Calculated properties

r2SCAN with a full core hole predicts that an O atom (neighbours Ga at 2.00 Å (which has 5 O), In at 2.11 Å (4 O), Zn at 2.14 Å (4 O), In at 2.26 Å (5 O); 2.76 Å from the defect) at an O vacancy (charge +2; the missing O was bonded to 2 In, 1 Ga and 1 Zn; nearest metals Ga at 2.0 Å, Zn at 2.0 Å, In at 2.2 Å, In at 2.7 Å and In at 2.8 Å) in underdense amorphous InGaZnO4 of density 5.53 g/cm³ (spectrum broadened by 1 eV, photon energies calibrated using the experimental ZnO peak) (remark: not checked against measurements; a learned potential made the glass) has a peak cross-section of the O K-edge absorption (1st of 5 peaks) of 0.82 Mb, a peak cross-section of the O K-edge absorption (2nd of 5 peaks) of 0.88 Mb, a peak cross-section of the O K-edge absorption (3rd of 5 peaks) of 0.79 Mb, a peak cross-section of the O K-edge absorption (4th of 5 peaks) of 0.72 Mb and a peak cross-section of the O K-edge absorption (5th of 5 peaks) of 0.46 Mb.